First-principles data

We ran r2SCAN on monoclinic Na₃Tl₂InO₆ (space group C2/m) and found that its E_form is -1.43 eV/atom.

When orthorhombic CsUOsO₆ (space group Imma) is calculated with r2SCAN, the Weiss constant θ is -510 K.